Simulation summary

With DFT (PBE), we obtain for the (010) surface of NiPdGeSi (P2$_{1}$/m) (6.9 Å slab) a DOS within ~0.2 eV of E$_{F}$ of 0.479 states/eV per atom.
Calculations on cubic KNa2CoF6 (Fm-3m, No. 225) with DFT (PBEsol) yield a magnetic moment of 0.4 μB/atom.
Calculations on the (010) surface of TaAgK$_{2}$S$_{4}$ (Fddd) (10.1 Å slab) with DFT-LDA yield a CBM depth below vacuum of 3.5 eV.
Experiment gives bulk SnO (P4/nmm) a smallest direct gap of 2.27 eV. Calculations on a sheet of alpha-SnO (P4/nmm) (2 layers) with PBE+D3(BJ) yield a calculated minimum vertical band gap of 2.186 eV.